[transition-state theory on rev-vdW-DF2//r2SCAN+rVV10] methylated amorphous SiO2 as a model for SiOCH, with 2.8 Si–CH3 nm⁻² and 1.4 OH nm⁻², reaction C4H12NSi* + NH3 → C4H14N2Si + H* at a full inhibitor layer of bis(dimethylamino)dimethylsilane (bound by SiMe2(NMe2)2 + H* → SiC4H12N* + C2H7N; 0.7 per nm²), 1.45 nm² cell, gas at 10 Pa (remark: r2SCAN+rVV10 missed its lab check on layers' densities and losses; one patch of a glass that a learned potential made; the slab may have a lower form): common logarithm of the net per-site reaction rate in s⁻¹ at 150 °C, competition from other reactions ignored = -13.7, common logarithm of the net per-site reaction rate in s⁻¹ at 250 °C, competition from other reactions ignored = -11.1, common logarithm of the net per-site reaction rate in s⁻¹ at 350 °C, competition from other reactions ignored = -9.3, common logarithm of the net per-site reaction rate in s⁻¹ at 450 °C, competition from other reactions ignored = -8.0